* ScBe4C2N in R3m: DFT-r2SCAN computed band gap 0.35 eV
* ScHf2N in C2/m, no. 12: DFT-r2SCAN volume 17.0 Å³ per atom
* B2S3(211) surface in I213, no. 199: DFT-r2SCAN (remark: perhaps lowered by a distortion) surface energy 0.22 J/m²
* Ga3Se4 in Cc: r²SCAN+rVV10 volume 25.1 Å³ per atom
* Mn5AgGe4 in P21/m: DFT-r2SCAN formation energy -0.01 eV per atom
* KCaGd4YO5Cl6 in P3, no. 143: DFT-r2SCAN density 4.25 g/cm³, energy above competing phases 36 meV/atom, cohesive energy 5.59 eV/atom
* VBS3 in R-3, no. 148: r²SCAN+rVV10 (remark: the magnetic order is undecided) largest atomic moment 1.67 μB, magnetisation 0.00 T
* Ca2Ti in P2/c, no. 13: optB86b-vdW formation energy 0.48 eV per atom
* MgMn2Rh2P4 in P21/m: r²SCAN+rVV10 density 6.02 g/cm³, cohesive energy 4.46 eV/atom, states at Fermi level 0.328 per eV per atom
* Sr2Ga3Si4 in P21/m: DFT-r2SCAN volume 22.8 Å³ per atom
* Sr3WCr2MnCu2 in P-3m1, no. 164: DFT-r2SCAN volume 26.0 Å³ per atom
* CuInSn2SiN4 in P21/c, no. 14: r²SCAN+rVV10 density 6.25 g/cm³, energy above competing phases 99 meV/atom, cohesive energy 4.48 eV/atom
* CuBe2O3 in P42/mmc: r²SCAN+U shear modulus 82 GPa, Young's modulus 218 GPa
* Ti15MnC13 in R3m, no. 160: DFT-PBEsol density 4.93 g/cm³, energy above competing phases 55 meV/atom, states at Fermi level 0.43 per eV per atom
* CsIn(AsO4)F in Pna21, no. 33: HSEsol computed band gap 4.95 eV
* Ag2AlIO6 in Fm-3m, no. 225: r²SCAN+rVV10 bulk modulus 184 GPa
* TaGa6 in P4/mmm: the learned potential PET-MAD, at its own relaxed structure and not DFT's volume in a learned potential, at its own relaxed structure 16.85 Å³ per atom, formation energy in a learned potential, at its own relaxed structures -0.066 eV per atom, energy above rivals in a learned potential, at its own relaxed structures 70 meV per atom
* ZrWO4 in C2/c: DFT-r2SCAN density 8.56 g/cm³, energy above competing phases 185 meV/atom, cohesive energy 6.91 eV/atom, states at Fermi level 0.08 per eV per atom
* SnTeS4 in P2/c, no. 13: DFT-r2SCAN net magnetic moment 0.00 μB per atom
* Ni2Pd3 in P-3m1, no. 164: DFT-r2SCAN shear modulus 69 GPa, Young's modulus 183 GPa
* MgB2O4 in C222, no. 21: DFT-r2SCAN density 3.39 g/cm³, energy above competing phases 248 meV/atom, cohesive energy 6.15 eV/atom
* BiO2 in C2/c, no. 15: G0W0 with spin-orbit coupling computed band gap 2.51 eV [measured: optical gap 2.0 eV (monoclinic, powder, UV-Vis diffuse reflectance)]
* P2O2Te in Pna21: r²SCAN+rVV10 formation energy -1.11 eV per atom
* YFeB in P4/nmm, double counting: fixed, bands: pbesol, kelvin: 600: PBEsol+DMFT at 600 K with a fixed double counting, paramagnetic paramagnet's gap by DMFT 0.0 eV, mass enhancement by DMFT 1.71, electronic heat capacity coefficient γ by DMFT, per formula unit 17.8 mJ/(mol K²), paramagnet's largest lasting local moment along one axis by DMFT 0.76 μB, largest instantaneous local moment along one axis by DMFT 1.89 μB